{"compound": "WCo3Si8", "space_group": "Cmmm", "method": "PET-OMat-S (machine-learned potential)", "GH [GPa]": 29.89, "E_VRH [GPa]": 84.15}
{"compound": "InB3N4", "space_group": "P-43m", "method": "vdW-DF2", "V/N [Å³/atom]": 8.7}
{"compound": "YLuO3", "space_group": "R3c", "system": "+1.5% uniaxial strain along [11-20], other dimensions held", "method": "PBEsol", "remark": "doubtful", "directional harmonic mean hole mass ⟨1/mh*⟩⁻¹ [mₑ]": 1.670, "strain-induced change in total energy [meV per atom]": 2.697}
{"compound": "K2TaCl6", "space_group": "Fm-3m", "system": "at 2 GPa", "method": "PBEsol", "density of states N(E) averaged over approximately EF ± 0.2 eV [states/eV per atom]": 0.689}